First-principles data

Task: estimate the r2SCAN+rVV10 result for RuCp2 adsorbed on Si(110), with one H on each top Si atom (not dissociated, surface concentration 0.80E14 cm-2).
Answer: d_min(H_ads···H_surf), nonbonded 2.31 Å